HfCo3P2 (space group C2/m, monoclinic)
functional: r2SCAN
total spin magnetization with SOC: 0.80 μB per formula unit

La2IBr2 (space group C2/m)
functional: r2SCAN+rVV10
total spin magnetization with SOC: 0.21 μB per formula unit

U3Ir3Sb4 (space group I-43d, cubic)
functional: r2SCAN
total spin magnetization with SOC: 1.44 μB per formula unit

Co5PtAl6 (space group Cmmm, orthorhombic)
functional: r2SCAN
total spin magnetization with SOC: 0.15 μB per formula unit

WCr (space group Pm-3m, cubic)
functional: r2SCAN
total spin magnetization with SOC: 0.03 μB per formula unit

Y2TaPt4Ga3 (space group P-4m2, tetragonal)
functional: r2SCAN
total spin magnetization with SOC: 0.00 μB per formula unit

Y5Sc4Pt4 (space group I4/m)
functional: r2SCAN
total spin magnetization with SOC: 1.02 μB per formula unit

VSe4I (space group C2/c, monoclinic)
functional: r2SCAN+rVV10
total spin magnetization with SOC: 0.11 μB per formula unit

TiTa2Te4Se2 (space group P3m1, trigonal)
functional: r2SCAN+rVV10
total spin magnetization with SOC: 0.06 μB per formula unit

Nb3V8Au (space group P3m1, trigonal)
functional: r2SCAN
total spin magnetization with SOC: 1.00 μB per formula unit

Yb3TaO6 (space group C2/m, monoclinic)
functional: r2SCAN
total spin magnetization with SOC: 0.69 μB per formula unit

Sc6RuSn2 (space group P-62m, hexagonal)
functional: r2SCAN
total spin magnetization with SOC: 1.01 μB per formula unit